Computed values

r2SCAN predicts that HfZr<sub>5</sub>N<sub>6</sub>(1 0 0) surface [C2/m] (thickness t = 13.8 Å) (remark: doubtful: it includes the strain energy of another functional's geometry) has a surface energy σ of 1.6 J/m2. r2SCAN+rVV10 predicts that the (1 0 0) surface of IrO<sub>2</sub> (iridium oxide) [P4<sub>2</sub>/mnm] (thickness t = 9.1 Å) has a surface energy σ of 2.7 J/m2. PET-OMAD-S (machine-learned potential) gives α-quartz germanium dioxide(0001) surface (thickness t = 11.6 Å) a surface energy σ of 0.6 J/m2. r2SCAN predicts that the (10-10) surface of Pd2Si [P-62m] (16.8 Å film) (remark: doubtful: it includes the strain energy of another functional's geometry) has a surface energy σ of 1.6 J/m2.